| Formula | System | Method | Remark | net Bader charge on P in the ground state [e] | Defect-induced change in the Bader charge on phosphorus [e] |
|---|---|---|---|---|---|
| indium monophosphide | cadmium at the indium position complexed with oxygen at the phosphorus position, charge 0, atom: P with 3 In at 2.53 to 2.56 Å and 1 Cd at 2.54 Å, 2.5 Å from the defect | r2SCAN | HSE06 may give another structure | -0.82 | 0.00 |